Computed values

Within r2SCAN, a Ga atom (bonded to 4 O; 3.64 Å from the defect) at an O vacancy holding one H (charge -1; as H on metal; the missing O was bonded to 2 In and 1 Zn; nearest metals In at 2.1 Å, In at 2.1 Å, Zn at 2.2 Å, Zn at 2.7 Å and Zn at 3.6 Å) in low-density amorphous InGaZnO₄ (4.75 g/cm³) (remark: not checked against measurements; a learned potential made the glass; metals trap two of the electrons, and in HSE06 such forms are almost never as stable as charge +1; without the cell's charged background, about 0.2 eV higher per unit of positive charge; with the core hole its sign may differ) is found to have an initial-state Ga 1s binding energy relative to the average for gallium in the defect-free film of -0.07 eV and an initial-state Ga 1s core-level binding energy shift relative to the same atom in the defect-free structure of 0.04 eV.